First-principles data

Formula; Method; Remark; Log10 of the backward rate constant in s⁻¹ (300 °C, per site at unit coverages)
Mo(NH3)Cl4* dissociation to MoCl4* + NH3* on β-Mo2N(001) (Mo/N termination); harmonic transition-state theory on r²SCAN+rVV10//rev-vdW-DF2; "the same calculation in rev-vdW-DF2 missed its lab check on barriers; may include the slab's own magnetism; the program warned about an electronic state; only an estimate, as no saddle converged"; 1.6